Calculated properties

[scalar-relativistic LDA] free pair of neutral bismuth atoms, unrestricted formalism, lowest electronic state obtained (remark: unlike r2SCAN's): net number of unpaired spins (0.7 Å apart) = 4
[scalar-relativistic LDA] single gas-phase pair of neutral As and Xe atoms, unrestricted formalism, lowest electronic state obtained (remark: unlike r2SCAN's): net number of unpaired spins (0.5 Å apart) = 3, net number of unpaired spins (2.6 Å apart) = 1
[scalar-relativistic Hartree-Fock] single gas-phase pair of neutral Na and Cr atoms, unrestricted formalism, lowest electronic state obtained (remark: unlike r2SCAN's): net number of unpaired spins (0.4 Å apart) = 3, net number of unpaired spins (0.45 Å apart) = 3, net number of unpaired spins (0.8 Å apart) = 3, net number of unpaired spins (0.9 Å apart) = 5, net number of unpaired spins (1 Å apart) = 5, net number of unpaired spins (1.1 Å apart) = 5
[scalar-relativistic r2SCAN] single gas-phase pair of neutral Mg and Cr atoms, unrestricted formalism, lowest electronic state obtained: net number of unpaired spins (2.4 Å apart) = 6, net number of unpaired spins (2.6 Å apart) = 6
[scalar-relativistic r2SCAN] an isolated pair of neutral Na and Sc atoms, lowest electronic state found, spin-unrestricted: net number of unpaired spins (2.2 Å apart) = 2, net number of unpaired spins (2.4 Å apart) = 2, net number of unpaired spins (2.6 Å apart) = 2, net number of unpaired spins (2.8 Å apart) = 2
[scalar-relativistic Hartree-Fock] single gas-phase pair of neutral Cr and Sn atoms, unrestricted formalism, lowest electronic state obtained (remark: unlike r2SCAN's): net number of unpaired spins (0.5 Å apart) = 2, net number of unpaired spins (1 Å apart) = 4, net number of unpaired spins (1.1 Å apart) = 6, net number of unpaired spins (1.2 Å apart) = 6, net number of unpaired spins (2 Å apart) = 8, net number of unpaired spins (2.2 Å apart) = 8
[scalar-relativistic Hartree-Fock] single gas-phase pair of neutral Na and Ge atoms, unrestricted formalism, lowest electronic state obtained (remark: unlike r2SCAN's): net number of unpaired spins (0.25 Å apart) = 3, net number of unpaired spins (0.3 Å apart) = 3, net number of unpaired spins (0.7 Å apart) = 3, net number of unpaired spins (0.8 Å apart) = 3, net number of unpaired spins (0.9 Å apart) = 3, net number of unpaired spins (1 Å apart) = 3
[scalar-relativistic ωB97M-V] single gas-phase pair of neutral Br and Sb atoms, unrestricted formalism, lowest electronic state obtained (remark: unlike r2SCAN's): net number of unpaired spins (0.6 Å apart) = 2
[scalar-relativistic r2SCAN] single gas-phase pair of neutral Mn and Ru atoms, unrestricted formalism, lowest electronic state obtained: net number of unpaired spins (0.25 Å apart) = 1, net number of unpaired spins (0.3 Å apart) = 1, net number of unpaired spins (0.35 Å apart) = 1, net number of unpaired spins (0.4 Å apart) = 1, net number of unpaired spins (0.45 Å apart) = 1, net number of unpaired spins (0.5 Å apart) = 1
[scalar-relativistic r2SCAN] single gas-phase pair of neutral Ag and Sn atoms, unrestricted formalism, lowest electronic state obtained: net number of unpaired spins (0.9 Å apart) = 1, net number of unpaired spins (1 Å apart) = 1, net number of unpaired spins (1.1 Å apart) = 1, net number of unpaired spins (1.2 Å apart) = 3, net number of unpaired spins (1.3 Å apart) = 3, net number of unpaired spins (1.4 Å apart) = 3
[scalar-relativistic MP2] single gas-phase pair of neutral Ni and Zr atoms, unrestricted formalism, lowest electronic state obtained (remark: less sure, as one determinant describes the pair poorly; unlike r2SCAN's): net number of unpaired spins (2 Å apart) = 0.00
[scalar-relativistic r2SCAN] single gas-phase pair of neutral Ti and Ba atoms, unrestricted formalism, lowest electronic state obtained: net number of unpaired spins (2.4 Å apart) = 4, net number of unpaired spins (2.6 Å apart) = 4